DFT results

We ran r²SCAN+rVV10 on interstitial H near the interface of amorphous Al2O3 on monolayer MoS2 (0.1 Å into the monolayer MoS2 from interface 2, bonded to 1 O at charge +1, bonded to 1 Al at charge -1) (remark: one site in one model; a metastable level in HSE06; includes a wider rearrangement of the stack; not converged with the cell's size; the same calculation in HSE06 missed its lab check) and found that its (0/-1) charge transition level above the VBM of monolayer MoS2 is 1.51 eV.